Simulation summary

According to rVV10, InGaS2 [#160] has an electron effective mass of 0.14 mₑ.